Relaxed structures from a DFT study of the gas-phase protolysis GaF3 + (CH3)3CNH2 → Ga((CH3)3CNH)F2 + HF

They can include metastable forms and fragments. Learned potentials proposed many of the starting structures.

A free molecule (4 C, 2 F, 1 Ga, 10 H and 1 N atoms, singlet), relaxed in ωB97X-D3(BJ):
18
pbc="F F F"
Ga 0.892 -2.386 0.039
C 1.084 1.18 0.267
H 0.962 2.186 -0.165
H 1.942 0.697 -0.229
H 1.325 1.291 1.337
C -0.186 0.334 0.085
C -1.376 1.019 0.766
H -2.29 0.418 0.644
H -1.553 2.017 0.335
H -1.188 1.149 1.845
C -0.476 0.142 -1.407
H -1.389 -0.458 -1.546
H -0.621 1.114 -1.902
H 0.357 -0.37 -1.914
N -0.014 -0.991 0.704
H -0.161 -0.996 1.703
F 1.537 -2.533 -1.579
F 1.156 -3.812 1.017

The reactants' complex (4 C, 3 F, 1 Ga, 11 H and 1 N atoms, singlet), relaxed in ωB97X-D3(BJ):
20
pbc="F F F"
Ga -1.915 1.16 1.109
F -1.51 2.297 2.401
F -3.035 -0.143 1.529
F -2.181 1.895 -0.476
C 1.628 -1.212 0.052
H 1.286 -2.14 0.538
H 2.376 -0.732 0.704
H 2.129 -1.489 -0.887
C 0.455 -0.27 -0.233
C -0.609 -0.962 -1.087
H -1.436 -0.276 -1.32
H -0.164 -1.296 -2.036
H -1.019 -1.845 -0.572
C 0.938 1.026 -0.883
H 0.097 1.709 -1.072
H 1.423 0.801 -1.844
H 1.677 1.537 -0.245
N -0.188 0.095 1.078
H 0.475 0.602 1.662
H -0.427 -0.757 1.585
